DFT results

Calculations on a 2D sheet of V3GeSe8 (isotropic in-plane strain of +4.8%) with PBE yield a magnetic moment per atom of 0.06 μ_B/atom.

Calculations on Co4InGa in P-6m2, No. 187 with LDA (remark: doubtful) yield a magnetic moment per atom of 0.54 μ_B/atom.